[DFT-HSE06] graţianite (Bi2MnS4), (31-2) surface, top layer S, then Bi, S and BiS2, from the bulk band edges: VBM depth below vacuum = 5.2 eV
[r2SCAN+rVV10 with HSE06 band edges] tungstenite (WS2) (#194), Mo-on-W substitution, at the defect's most favorable μ limit: energy of defect formation with the Fermi level at the gap centre = -0.03 eV
[DFT-r2SCAN] Ag3PS4 (#31): ΔEf = -0.3 eV atom⁻¹
[DFT-r2SCAN] Cu3SnF8 (#21), (001) surface, top layer a half layer of CuF2, then Cu: mean in-plane tensile surface stress = 0.4 N/m